First-principles data

With scalar-relativistic r2SCAN, we obtain for an isolated neutral Sc–Zr atom pair (lowest electronic state found, positive when Zr carries the partial positive charge) a dipole moment (1.2 Å apart) of 0.42 D, a dipole moment (1.3 Å apart) of -0.05 D, a dipole moment (1.4 Å apart) of -0.38 D, a dipole moment (1.5 Å apart) of -0.98 D, a dipole moment (1.6 Å apart) of -1.13 D and a dipole moment (1.8 Å apart) of -1.08 D.
With ωB97M-V without VV10//ωB97X-D3(BJ), we obtain for gaseous IrH(PF3)4 (name: hydridotetrakis(trifluorophosphine)iridium) a dipole moment of 0.46 D.
Calculations on gaseous Mo(SiH3)(OH)F4 with ωB97X-D3(BJ) (remark: a species has a lower, rearranged form) yield a dipole moment of 2.49 D.
With PBE0-D3(BJ), we obtain for gaseous ReO3Cl a dipole moment of 1.81 D, a HOMO energy of -10.10 eV, a theoretical HOMO-LUMO gap of 6.74 eV, a zero-point energy of 29.9 kJ/mol, a standard entropy at 298 K of 321 J/(mol K) and a harmonic wavenumber of the strongest infrared band of 1031 cm-1.
With ωB97M-V without VV10//ωB97X-D3(BJ), we obtain for gaseous TiCl(OMe) (name: chloro(methoxo)titanium) a dipole moment of 3.41 D.
Calculations on gaseous tBu-amd (name: the neutral radical of the N,N'-di-tert-butylacetamidinato ligand) with ωB97M-V without VV10//ωB97X-D3(BJ) yield a dipole moment of 1.94 D.
With PBE0-D3(BJ), we obtain for gaseous HfCp2Br2 a dipole moment of 4.77 D, a HOMO energy of -6.82 eV, a theoretical HOMO-LUMO gap of 5.11 eV, a zero-point energy of 450.7 kJ/mol, a standard entropy at 298 K of 493 J/(mol K) and a harmonic wavenumber of the strongest infrared band of 836 cm-1.
Calculations on gaseous [BCl2(NMe2)]2 with PBE0-D3(BJ) yield a dipole moment of 1.53 D, a HOMO energy of -8.16 eV, a theoretical HOMO-LUMO gap of 7.84 eV, a zero-point energy of 488.3 kJ/mol, a standard entropy at 298 K of 472 J/(mol K) and a harmonic wavenumber of the strongest infrared band of 836 cm-1.